Calculated properties

- AuAl2 (Fm-3m), vacancy-mediated cobalt diffusion, on the Al sublattice, in a pair with one Al vacancy: RPBE on r2SCAN geometries (remark: not checked against measurements) solute-vacancy binding energy (positive if they attract) 0.59 eV